Computed values

FeCo3 [P-6m2] / r2SCAN / magnetic moment per atom: 2.01 Bohr magnetons per atom
BNH3F3 [R3m, #160] / GW (G0W0 from r²SCAN) / calculated bandgap energy: 12.57 eV
LaScC2 [P21/c] / r²SCAN+rVV10 / ρ: 5.00 g/cc / energy above the convex hull of competing phases: 112 meV/atom / crystal binding energy relative to isolated atoms: 6.32 eV atom⁻¹ / DOS at EF: 0.13 per eV per atom
Pd3TiO5 [Cmmm, #65] / HSE06 / calculated bandgap energy: 1.12 eV
Ba2Ni2PdO5 [I-4m2] / r2SCAN / largest atomic magnetic moment: 1.51 μB / saturation magnetization: 0.00 T / FM stabilisation energy against the most favourable competing order: -183 meV per magnetic atom
Ag3InHfO5 [Cm, #8] / r2SCAN / magnetic moment per atom: 0.00 Bohr magnetons per atom
Co3NiAlSi3 [P1], (011) surface, no spin / r2SCAN / E_surf: 2.12 J/m²
Ti2MoFe6 [I41/amd], (105) surface / r2SCAN / E_surf: 2.73 J/m²